First-principles data

With r²SCAN+rVV10, we obtain for a Zr atom (in C9H17N2O3Zr; bonded to 2 N and 5 C, and to 2 O of the surface) of the adsorbed product of the step O-Zr(C5H5)(NMe2)2* + O3 → O-Zr(C5H5)(NMe2)(NMeCH2-OOOH)* (earlier: ZrCp(NMe2)3 binds at O-H and loses NMe2 as HNMe2) on hydroxylated monoclinic ZrO2(-111), with 4.5 bridging OH per nm² (coverage 0.75 per nm²) (remark: the product may have lower forms) a minimum bond distance r_min(Zr–N) of 2.25 Å, a Zr-N bond length (max) of 2.34 Å, a minimum bond distance r_min(Zr–C) of 2.57 Å, a Zr-C bond length (max) of 2.63 Å, a shortest adsorbate–surface Zr–O distance of 1.93 Å and a longest Zr–O(surf) bond length of 2.17 Å.
With HSE06, we obtain for a tantalum–carbon defect pair (Ta_Hf–C_O) in polar orthorhombic hafnium(IV) oxide in Pca21, #29 (charge 0, spin 1/2, on the O site with 3 Hf at a mean 2.10 Å, about C1 symmetry, nucleus: O with 3 Hf at 2.14 to 2.24 Å and 1 Ta at 2.21 Å, 2.74 Å from the atom with the most spin) (remark: this charge is never the stable one; the electron may be partly the host's own) an isotropic hyperfine parameter a for ¹⁷O of -21.2 MHz, an anisotropic ¹⁷O hyperfine coupling constant b (A∥ = a + 2b) of -6.04 MHz, an electric quadrupole interaction constant eQV_zz/h of O-17 of -2.21 MHz, an asymmetry parameter η of 0.25, a Voronoi spin population of the atom of 0.043 electrons and a l = 0 projected spin population in the atom's PAW sphere of 0.003 electrons.